Simulation summary

Compound; Symmetry; System; Theory; Computed bandgap energy [eV]; measured
Y6Bi2O6Te; I4/mmm; -; DFT-r2SCAN; 0.00; -
TiSCl; Pmmn; -; r²SCAN+rVV10; 0.00; -
barium gold tin telluride BaAu2SnTe4; C2221; -; DD-RSH-CAM with spin-orbit coupling; 1.13; -
cesium rubidium vanadium telluride CsRb2VTe4; Cmc21; -; DFT-HSE06; 1.57; -
MnSi3P5; P1; -; DFT-r2SCAN; 0.94; -
Al3BS6; P63; -; HSEsol; 3.78; -
CdZnSb3As; P41; -; r²SCANh; 1.24; -
Ca2SnO4; Pbam; -; DFT-HSE06; 4.53; band gap 5.05 eV
Cd2SnSiAs4; I-4; -; DFT-HSE06; 0.84; -
cobalt aluminum oxide CoAlO3; R-3; -; DFT-HSE06; 4.49; -
cesium silicide CsSi2; P-3m1; -; optB86b-vdW; 0.00; -
GeNb9O9Cl20F; Cm; -; G0W0 with spin-orbit coupling; 2.24; -
lutetium orthoborate; P63/m; -; PBE0; 7.47; -
Sr3CaAl2Ir2SbAsO6; Pc; NSP calculation; DFT-r2SCAN; 0.00; -
Sb2Te5; R-3m; -; vdW-DF-cx; 0.00; -
ZnRu2Te5; Imm2; -; r²SCAN+rVV10; 0.59; -
Ca2(O2)F2; C2/m; -; DFT-HSE06; 5.85; -
BN; R-3m; -; DFT-HSE06; 5.40; BN (hexagonal, P63/mmc): band gap 5.9 eV (direct)
TlI2; P21/c; -; DD-r²SCANH with spin-orbit coupling; 1.86; -
Sr3PbSe2S2; P4/mmm; -; G0W0 with spin-orbit coupling; 1.13; -
copper indium selenide CuIn3Se5; P1; -; DFT-HSE06; 1.19; CuIn3Se5 (phase not stated): band gap 1.23 eV
Cs2ScRe(CN)6; Fm-3m; -; DD-r²SCANH with spin-orbit coupling; 3.49; -
Sr2Si5N8; Pmn21; -; DFT-HSE06; 4.46; optical gap 4.4 eV (approximate, reflection spectrum)
NaLu3Si2O9; P21/c; -; DFT-r2SCAN; 4.58; -
SiS2F12; R-3; -; HSE06+D3; 7.28; -
beryllium platinum oxide BePtO3; R-3c; -; DFT-HSE06; 2.66; -
Be2B2O5; P21; -; DFT-r2SCAN; 8.79; -
potassium calcium vanadium oxide KCaVO4; P21/c; -; DFT-HSE06; 5.64; -
Ta6W; Cmmm; -; DFT-r2SCAN; 0.00; -
FeAlO2(OH)2; Pmn21; -; DFT-HSE06; 3.25; -
aluminium nitride; R-3c; -; GW (G0W0 from r²SCAN); 3.81; AlN (hexagonal, P63mc): band gap 6.28 eV (0 K)
zinc-blende beryllium monosulfide; F-43m; -; DFT-r2SCAN; 3.62; band gap 5.5 eV